Q: What does WC give for gold replacing platinum (Au_Pt) (site 1 of 3) in La2Pt4Al3Si (P-4m2) (1 out of 16) (remark: doubtful: it includes the strain energy of another functional's geometry)?
A: The substitution energy is 0.81 eV.

Task: estimate the GGA-PBEsol result for rubidium replacing barium (Rb_Ba) in KBaSb (P63/mmc) (1 out of 12) (remark: doubtful).
Answer: substitution energy 1.52 eV

Q: What does HSE give for antimony replacing tin (Sb_Sn) in SrLa2Sn2 (P4/mbm) (1 out of 12)?
A: The substitution energy is -1.02 eV.

Task: estimate the PET-OMat-S (machine-learned potential) result for antimony replacing tellurium (Sb_Te) in ordered Mg0.25Cd0.75Te (P-43m) (1 out of 16).
Answer: substitution energy 1.42 eV

Task: estimate the MS-PBEl result for Ga substituting for Si in Mg2Si (Pnma) (1 in 16) (remark: doubtful: it includes the strain energy of another functional's geometry).
Answer: substitution energy 0.18 eV

Task: estimate the DFT-LDA result for silicon replacing gallium (Si_Ga) (next to 1 P and 3 Sb) in Ga4Al2P3Sb3 (Pm) (1 out of 8) (remark: doubtful: it includes the strain energy of another functional's geometry).
Answer: substitution energy 0.92 eV

Q: What does r2SCAN-L give for rhenium replacing tungsten (Re_W) (next to 3 Mo, 4 Ta and 7 W) in Ta2W4Mo (R-3m) (1 out of 16) (remark: doubtful: it includes the strain energy of another functional's geometry)?
A: The substitution energy is -0.45 eV.

Task: estimate the r²SCAN result for zirconium replacing titanium (Zr_Ti) in TiVFeCo (F-43m) (1 out of 8) (remark: doubtful).
Answer: substitution energy 0.80 eV

Q: What does HSE give for tantalum replacing yttrium (Ta_Y) in YSc4Hf (Amm2) (1 out of 6) (remark: doubtful: it includes the strain energy of another functional's geometry)?
A: The substitution energy is 0.53 eV.

Task: estimate the HSE result for titanium replacing tantalum (Ti_Ta) (site 2 of 2) in ZrTa4C5 (I4/mmm) (1 out of 20) (remark: doubtful: it includes the strain energy of another functional's geometry).
Answer: substitution energy -0.84 eV

Q: What does MACE-MPA-0 (machine-learned potential) give for Zr substituting for Ta in TiTaGe (I4/mmm) (1 in 10)?
A: The substitution energy is -0.12 eV.

Q: What does r2SCAN+SOC give for silver replacing magnesium (Ag_Mg) in SrMg4Y3 (P4/mmm) (1 out of 16) (remark: doubtful: it includes the strain energy of another functional's geometry)?
A: The substitution energy is -0.29 eV.

Q: What does GGA-PBEsol give for yttrium replacing plutonium (Y_Pu) in NaCl-type PuBi (1 out of 16)?
A: The substitution energy is -1.06 eV.

Task: estimate the r2SCAN+rVV10 result for carbon replacing nitrogen (C_N) (site 6 of 6) in Sc3GaAl2N6 (P3m1) (1 out of 18) (remark: doubtful: it includes the strain energy of another functional's geometry).
Answer: substitution energy 3.91 eV

Task: estimate the r2SCAN+rVV10 result for tellurium replacing silicon (Te_Si) in chalcopyrite MgSiAs2 (1 out of 8).
Answer: substitution energy 2.47 eV

Task: estimate the GGA-PBEsol result for boron replacing carbon (B_C) (site 1 of 4) in ordered Hf0.875Ti0.125C (P4/mmm) (1 out of 16).
Answer: substitution energy 1.21 eV

Q: What does r²SCAN give for Na substituting for Sc in Sc4C3 (I-43d) (1 in 16) (remark: doubtful)?
A: The substitution energy is 4.36 eV.

Task: estimate the r2SCAN+rVV10 result for Sn substituting for V in A15 V3Ge (Pm-3n) (1 in 24).
Answer: substitution energy 1.22 eV

Q: What does GGA-PBEsol give for hafnium replacing titanium (Hf_Ti) in TiSiC2 (Pmc21) (1 out of 8)?
A: The substitution energy is 0.10 eV.

Task: estimate the r2SCAN+SOC result for Ga substituting for Zn in ScPt6Zn (P4/mmm) (1 in 4) (remark: doubtful: it includes the strain energy of another functional's geometry).
Answer: substitution energy -0.35 eV

Q: What does mBEEF give for lead replacing silver (Pb_Ag) in AgCuAsO4 (I-4) (1 out of 4) (remark: doubtful: it includes the strain energy of another functional's geometry)?
A: The substitution energy is -1.33 eV.

Q: What does r2SCAN+SOC give for palladium replacing silver (Pd_Ag) in Ca3Ag2Al7 (R-3m) (1 out of 8)?
A: The substitution energy is -1.34 eV.

Task: estimate the MACE-MPA-0 (machine-learned potential) result for lutetium replacing tin (Lu_Sn) in cubic perovskite BaSnO3 (1 out of 8).
Answer: substitution energy -4.16 eV

Q: What does PET-OMAD-S (machine-learned potential) give for tin replacing arsenic (Sn_As) (site 1 of 7) in ordered In0.125Al0.875As0.875Sb0.125 (Cm) (1 out of 21)?
A: The substitution energy is 1.96 eV.

Task: estimate the r²SCAN result for arsenic replacing oxygen (As_O) in rhombohedral BiFeO3 (R3c) (1 out of 18) (remark: doubtful: it includes the strain energy of another functional's geometry).
Answer: substitution energy 5.20 eV

Task: estimate the GGA-PBEsol result for scandium replacing titanium (Sc_Ti) (8-fold site) in Ti5Sb3 (P63/mcm) (1 out of 20).
Answer: substitution energy 0.01 eV

Task: estimate the MS-PBEl result for antimony replacing germanium (Sb_Ge) in Mg3PtAl3Ge2 (P-62m) (1 out of 6) (remark: doubtful: it includes the strain energy of another functional's geometry).
Answer: substitution energy 0.23 eV

Task: estimate the N12 result for aluminum replacing gallium (Al_Ga) in LiZn2GaSe4 (I-42m) (1 out of 4) (remark: doubtful: it includes the strain energy of another functional's geometry).
Answer: substitution energy -0.36 eV

Task: estimate the AM05 result for germanium replacing gallium (Ge_Ga) in CaMg5Ga2 (Immm) (1 out of 6) (remark: doubtful: it includes the strain energy of another functional's geometry).
Answer: substitution energy -0.29 eV

Task: estimate the r2SCAN+rVV10 result for Pb substituting for Ba in Ba2Sc2O5 (Pbam) (1 in 8).
Answer: substitution energy 4.09 eV

Q: What does r2SCAN+D3(BJ) give for calcium replacing zinc (Ca_Zn) in 2H-ZnS (1 out of 18)?
A: The substitution energy is -1.77 eV.

Q: What does GGA-PBEsol give for copper replacing zinc (Cu_Zn) in Pt5PdZn2 (Pbam) (1 out of 8)?
A: The substitution energy is 0.92 eV.